Simulation summary

gas-phase reaction Ti(CH3)2Cp2 → TiCp2 + C2H6; r2SCAN+rVV10//PBE0-D3(BJ) (remark: the same calculation in ωB97M-V missed its lab check on main-group barriers; the products need a change of spin); Eyring activation enthalpy at 298 K (single step): 161.5 kJ/mol